First-principles data

Formula & Symmetry & Method & Remark & Alloy formation enthalpy from the I-4 parent compounds AgInSnTe$_{4}$ and AgInSnSe$_{4}$ [meV/atom] \\
\hline
AgInSnTe3Se & P1 & optB88-vdW & doubtful: it includes the strain energy of another functional's geometry & 4.869 \\